1. double perovskite Ca2FeSbO6: G₀W₀@r²SCAN least direct gap within one spin by G0W0 from r2SCAN 3.47 eV, splitting of the conduction edge between the spins by G0W0 from r2SCAN 0.00 eV, band gap by G0W0 from r2SCAN 3.47 eV, splitting of the valence edge between the spins by G0W0 from r2SCAN 0.00 eV
2. Sr2BiFeO6 (P21/m): G₀W₀@r²SCAN least direct gap within one spin by G0W0 from r2SCAN 2.08 eV, splitting of the conduction edge between the spins by G0W0 from r2SCAN 0.00 eV, band gap by G0W0 from r2SCAN 1.85 eV, splitting of the valence edge between the spins by G0W0 from r2SCAN 0.00 eV